AlPtMo3Nb3 [Pmm2] / PET-OMat-S (machine-learned potential) / volume: 16.6 Å³/atom